| Crystal | Case | Functional | Remark | Change in Griffith work of interfacial separation per solute atom (Rice-Wang, negative if embrittling), solute on the copper fracture surface [eV] |
|---|---|---|---|---|
| Pd at the Cu(001)/TiN(001) coincidence interface | solute coverage 1 atom per 0.83 nm², 13:9 coincidence cell, 33.7° rotation, TiN strained 1.5% and 1.5% | PBEsol | the same calculation in r2SCAN missed its lab check; an idealized interface, with no sites tried inside the TiN | 0.31 |